First-principles data

DFT-HSE06 run on SrSnS3 (space group Pnma), In_Sn center, 25% In finished: calculated gap between the highest occupied and lowest unoccupied levels = 0.000 eV
DFT (LDA) run on VF4, O_F center (1-fold site) in a sheet, 6.25% O finished: calculated gap between the highest occupied and lowest unoccupied levels = 0.213 eV